Q: What does GGA-PBEsol give for a (100)-oriented tetragonal PbClI surface (P4/nmm, tetragonal) (14.2 Å slab)?
A: The electron affinity (EA) is 3.72 eV.

Q: What does r²SCAN+D3(BJ) give for a 2D sheet of monoclinic In2Ga2S3Se (Cm, monoclinic) (N = 2 layers) (remark: doubtful)?
A: The electron affinity (EA) is 4.29 eV.

Q: What does PBEsol+D3 give for a (100)-oriented orthorhombic RbLiBr2 surface (Immm, orthorhombic) (10.7 Å slab)?
A: The electron affinity (EA) is 1.98 eV.

Q: What does HSE give for a (11-20)-oriented trigonal Ga3AlPSb3 surface (P3m1, trigonal) (8.4 Å slab)?
A: The electron affinity (EA) is 3.73 eV.

Task: estimate the HSEsol result for a neutral S vacancy (site 2 of 5) in a sheet of Sn4GeS5Se5 (30-atom cell) (remark: doubtful).
Answer: electron affinity (EA) 5.09 eV

Q: What does r²SCAN give for a (100)-oriented monoclinic Ca2Hf3O8 surface (C2/m, monoclinic) (5.2 Å slab) (remark: doubtful: two programs disagree under PBEsol)?
A: The electron affinity (EA) is 0.48 eV.

Task: estimate the HSE06@PBE result for a 2D sheet of monoclinic WMoSSe3 (Pm, monoclinic) (number of layers: 1) (remark: doubtful).
Answer: electron affinity (EA) 3.65 eV

Q: What does HISS give for a 2D sheet of rhombohedral Ta2WMoO11 (R3m, rhombohedral) (number of layers: 1) (remark: doubtful)?
A: The electron affinity (EA) is 5.75 eV.